H2 adsorbate on a clean TiO2(101) substrate (anatase phase), coverage 0.86 per nm², intact / r2SCAN+rVV10 / shortest bond from adsorbate H to surface Ti: 2.49 Å / largest change in H-H bond length on adsorption: 0.008 Å
H2 on bare C54-phase TiSi2(001), coverage 0.64 per nm², intact / rev-vdW-DF2 (remark: the thin slab distorts; the surface is metastable, as it has a lower form) / shortest bond from adsorbate H to surface Ti: 2.04 Å